{"compound": "trigonal Rb2Fe5O9", "space_group": "P-3m1", "method": "DFT (r2SCAN)", "average volume per atom [Å3/atom]": 13.4}